PBEsol predicts that Zr2RuN3 in P-3m1 has a product of resistivity and electron mean free path in the ab plane of 14.14 10⁻¹⁶ Ω m², a ρ × λ parallel to the c axis of 10.03 10⁻¹⁶ Ω m², an isotropic Poisson ratio (VRH) of 0.259, a longitudinal wave velocity of the polycrystalline aggregate of 7.925 km/s, a v_t (polycrystal) of 4.521 km/s and a Debye temperature from elastic constants of 675.3 K.